GaFeF5 in Immm; r2SCAN+U and HSE06 (remark: has imaginary modes); electronic permittivity: 2.18; ionic permittivity: 5.77; refractive index: 1.48; birefringence: 0.012; reflectance below the gap: 0.037; electronic polarisability: 5.98 Å³ per formula unit